First-principles data

r2SCAN+rVV10 predicts that AuGaI4 in I-4 has a m$_e$* (DOS) of 0.68 m_0, a 300 K effective density of conduction-band states N$_C$ of 1.4e+19 per cm³, a CB1–CB2 separation of 0.81 eV, a hole effective mass m$_h$* of 1.3 m_0, a valence band DOS mass of 2.9 m_0 and an effective density of states in the valence band at 300 K of 1.2e+20 per cm³.

r2SCAN+rVV10 predicts that C$_{22}$H$_{24}$CuN$_{14}$O$_6$ in P$\bar{1}$ has an effective density of states in the valence band at 300 K of 8.7e+20 per cm³, a separation of the two highest valence bands in the VBM spin channel of 0.42 eV and an energy separation between the spin-up and spin-down valence-band maxima of 0.41 eV.

r2SCAN gives CsTa(PO₄)₂ in C2/m a m$_e$* (DOS) of 2.2 m_0, a 300 K effective density of conduction-band states N$_C$ of 8.3e+19 per cm³, a CB1–CB2 separation of 0.14 eV, a hole effective mass m$_h$* of 5.9 m_0, a valence band DOS mass of 8.5 m_0 and an effective density of states in the valence band at 300 K of 6.2e+20 per cm³.

r2SCAN gives the Pd-Ag-Ga compound Pd$_3$AgGa$_2$ in P4/mmm a number of electrons in occupied 4d states per Pd atom of 9.3, a centre of gravity of the occupied Pd 4d states with respect to the Fermi energy of -3.43 eV, a number of electrons in occupied 4d states per Ag atom of 9.9, a centre of gravity of the occupied Ag 4d states with respect to the Fermi energy of -4.46 eV, a number of electrons in occupied 4s states per Ga atom of 1.0 and a centre of gravity of the occupied Ga 4s states with respect to the Fermi energy of -7.74 eV.

r2SCAN+rVV10 gives potassium manganese plutonium sulfide (K$_3$MnPu$_2$S$_6$) in C2/m an average net Bader charge per K atom of 0.80 e, an average net Bader charge per Mn atom of 1.31 e, an average net Bader charge per Pu atom of 1.91 e and an average net Bader charge per S atom of -1.25 e.

r2SCAN+rVV10 predicts that Fr4RbBr5 in Immm has a mean Bader atomic volume of francium of 45.9 Å^3, a mean Bader atomic volume of rubidium of 31.3 Å^3 and a mean Bader atomic volume of bromine of 48.6 Å^3.

r2SCAN+rVV10 shifted to the HSE06 gap predicts that strontium calcium tin sulfide (Sr$_2$CaSnS$_4$) in P2/m has a refractive index n (λ → ∞) of 2.44, an electronic dielectric constant of 5.94, a real part of the complex refractive index at 589 nm of 2.62, a birefringence Δn at long wavelengths of 0.030, an optical birefringence at 589 nm of 0.037 and a direct optical absorption onset E$_{onset}$ at 1 μm⁻¹ of 2.76 eV.

r2SCAN+U gives CsRb2UO4 in C2/m a theoretical smallest direct band-gap energy E$_g$,dir of 2.16 eV and a bandgap calculated with spin–orbit coupling (SOC) of 1.92 eV.

r2SCAN predicts that the Ag-Ga compound AgGa$_5$ in Cmmm has a volume-specific absorption cross-section σ$_{abs}$/V of a small sphere in H₂O (400–700 nm) of 3.4 μm²/μm³ and a volume-specific absorption cross-section σ$_{abs}$/V of a small sphere in H₂O (700–1350 nm) of 0.97 μm²/μm³.

HSE06 predicts that nickel zirconium sulfide (NiZrS$_2$) in Pnma has a theoretical smallest direct band-gap energy E$_g$,dir of 0.64 eV, a bandgap calculated with spin–orbit coupling (SOC) of 0.53 eV and a theoretical E$_g$^dir (with SOC) of 0.64 eV.

r2SCAN gives TbRu₃B₂ in P6/mmm a number of electrons in occupied 5d states per Tb atom of 2.0, a centre of gravity of the occupied Tb 5d states with respect to the Fermi energy of -2.40 eV, a number of electrons in occupied 4d states per Ru atom of 7.2, a centre of gravity of the occupied Ru 4d states with respect to the Fermi energy of -2.62 eV, a number of electrons in occupied 2p states per B atom of 2.4 and a centre of gravity of the occupied B 2p states with respect to the Fermi energy of -3.86 eV.

r2SCAN gives zirconium cobalt boride (ZrCo$_2$B$_2$) in P2$_1$/m a closest Co–B contact distance of 1.97 Å and a closest Zr–B contact distance of 2.49 Å.

r2SCAN gives La2YScP4 in P2/m a volume-specific absorption cross-section σ$_{abs}$/V of a small sphere in H₂O (400–700 nm) of 11 μm²/μm³ and a volume-specific absorption cross-section σ$_{abs}$/V of a small sphere in H₂O (700–1350 nm) of 4.5 μm²/μm³.

r2SCAN predicts that the Ti-V-Pt compound TiVPt$_2$ in P4/mmm has a g(E$_F$) of 0.51 per eV per atom.

r2SCAN predicts that magnesium cobalt sulfide (MgCo$_2$S$_4$) in Fd$\bar{3}$m has a mean Bader atomic volume of magnesium of 6.3 Å^3, a mean Bader atomic volume of cobalt of 9.4 Å^3 and a mean Bader atomic volume of sulfur of 22.8 Å^3.

HSE06 gives potassium promethium thulium telluride (K$_3$Pm$_2$TmTe$_6$) in C2/m (remark: 4f levels left out) a theoretical smallest direct band-gap energy E$_g$,dir of 2.52 eV, a bandgap calculated with spin–orbit coupling (SOC) of 1.59 eV and a theoretical E$_g$^dir (with SOC) of 2.40 eV.